| Formula | Symmetry | System | Functional | Remark | Theoretical bandgap [eV] |
|---|---|---|---|---|---|
| Ru3Ir3Co | R3m | (11-20) surface, 4.0 Å film | PBEsol | - | 0.00 |
| La<sub>3</sub>MnGa<sub>3</sub>Ge<sub>2</sub>(10-10) surface | #189 | 18.7-Å-thick slab | TASK | not the ground state | 0.00 |
| Ti<sub>2</sub>VC(11-20) surface | #194 | 4.4-Å-thick slab | HSE06 | - | 0.00 |
| RhCo<sub>3</sub> | #194 | - | HSE03 | - | 0.00 |
| yttrium disilicide | - | film with its surfaces parallel to the (110) planes, roughly 8 angstroms thick | rev-vdW-DF2 | - | 0.00 |
| La4RhIn | C2/c | (001) surface, 11.2 Å film | HISS | - | 0.00 |
| Rh<sub>5</sub>CoAl<sub>4</sub> | - | film with its surfaces parallel to the (110) planes, ~8 Å thick, outermost Al replaced by Ni | HSE06 | - | 0.00 |
| Y<sub>2</sub>PtTe(11-20) surface | #166 | 10.2-Å-thick slab | HISS | - | 0.00 |
| MnFeAs(110) surface | #216 | 3.8-Å-thick slab | MS-PBEl | doubtful | 0.00 |
| BaFe<sub>2</sub>Se<sub>4</sub> | #87 | - | sX-LDA | not the ground state; doubtful | 0.00 |
| SrCaZnAs2 | Cmc21 | (010) surface, 8.2 Å film | PBEsol | - | 0.45 |
| Y<sub>2</sub>RhGa<sub>3</sub> | #194 | - | vdW-DF2 | - | 0.00 |
| Rh5InAl4 | P4/mmm | (110) surface, 8.4 Å film | HSE06 | - | 0.00 |
| Ti<sub>4</sub>CO<sub>5</sub>(100) surface | #12 | 6.1-Å-thick slab | PBEsol+DMFT | - | 0.00 |
| Ir<sub>2</sub>ZnGa | #123 | - | HSE06 | - | 0.00 |
| AlIn<sub>2</sub>GaPAs<sub>3</sub> | #8 | - | PBEsol+D3 | - | 0.37 |